Computed values

[DFT-PBEsol] InAl2As3 (#44), ε = +2% along [001], all other strain components zero (remark: doubtful): low-frequency dielectric constant = 13.7